At the DFT (r2SCAN) level, Sn2PdK (space group No. 63) shows a bulk modulus B of 31 GPa.

At the DFT (r2SCAN) level, Ir4Ge5 (space group No. 116) shows a theoretical E_gap of 0.22 eV.

According to DFT (r2SCAN), interstitial He in Hf2TiN (space group Immm) has an Eb of one added He atom of -3.00 eV, a ΔV on adding one He atom of 5.0 Å^3 and a change in total magnetic moment of the cell on adding one He atom of 0.00 Bohr magnetons.

According to DFT (r2SCAN), Ta2V3C4 (space group C2/m) has a shear elastic modulus of 165 GPa and a Young's modulus (Y) of 406 GPa.

According to DFT (r2SCAN), Sn8Cd4Be3FeP16 (space group No. 82) has a formation energy of -0.18 eV per atom.

According to DFT (r2SCAN), AlRh2 (space group No. 62) has a lowest antisite pair formation energy of 1.34 eV.

At the DFT (r2SCAN) level, the (210) surface of HfFeSi (space group Pnma) (slab: large) shows an E_ads(F) from r2SCAN of -1.79 eV.

According to r2SCAN+U, FeYBa2O5 (space group No. 14) has a formation energy of -2.95 eV per atom.

According to r2SCAN+rVV10, InNd5Te4 (space group No. 87) (remark: 4f moments left out) has a net magnetization of 0.00 μB/atom.

According to DFT (r2SCAN), InTa11Si24 (space group No. 5) has a net magnetization of 0.00 μB/atom.

At the HSE06, as a correction to r2SCAN level, potassium tetrasilicate(011) surface (space group No. 2) shows an EA (HSE06) of -0.81 eV and a HSE06 E_vac − E_VBM at the most stable surface of 5.38 eV.

At the DFT (r2SCAN) level, Bi2AgPt (space group No. 164) shows a formation energy of -0.15 eV per atom.

According to DFT (r2SCAN), interstitial O in Ni5Ge2 (space group P63cm) has an Eb of one added O atom of 0.10 eV, a ΔV on adding one O atom of 11.3 Å^3 and a change in total magnetic moment of the cell on adding one O atom of 0.00 Bohr magnetons.

At the DFT (r2SCAN) level, GaCaGe (space group No. 194) shows a net magnetization of 0.00 μB/atom.

According to a fit to the RPA's screening (on r2SCAN's bands), Ti3Bi3LaO12 (space group No. 7) has a reciprocal screening length of 1.40 Å⁻¹.

At the DFT (r2SCAN) level, IrCa2O4 (space group No. 189) (remark: the magnetic order is undecided) shows a net magnetization of 0.05 μB/atom.